DFT results

| Formula | Symmetry | System | Method | Remark | Result |
|---|---|---|---|---|---|
| tetragonal SrTiO3 | I4/mcm | interstitial H, charge +1, C1 but nearly C2v symmetry | PBEsol at r2SCAN's lattice | the perfect host has unstable modes in r2SCAN | H–O bond length at the defect 0.989 Å; H···O distance from the defect H atom to the nearest acceptor it points toward 2.153 Å |
| rutile GeO₂ | P4₂/mnm, tetragonal | Hᵢ-As_Ge, C1-symmetric defect with net charge 0 | HSE06 at r2SCAN's lattice | - | H–O bond length at the defect 0.976 Å; H···O distance from the defect H atom to the nearest acceptor it points toward 1.921 Å |
| rutile TiO₂ | P4₂/mnm, tetragonal | Hᵢ-Al_Ti, C1-symmetric defect with net charge 0 | PBEsol at r2SCAN's lattice | the perfect host has unstable modes in r2SCAN | H–O bond length at the defect 0.993 Å; H···O distance from the defect H atom to the nearest acceptor it points toward 2.093 Å; average Al–O bond length over 6 bonds to the defect Al 1.926 Å |
| HfZrO₄ | Pc, monoclinic | Hᵢ-La_Zr, polar orthorhombic polymorph, Hf/Zr ordered in alternate (001) layers, net charge 0, local symmetry C1 | RPBE at r2SCAN's lattice | - | H–O bond length at the defect 0.978 Å; H···O distance from the defect H atom to the nearest acceptor it points toward 1.901 Å |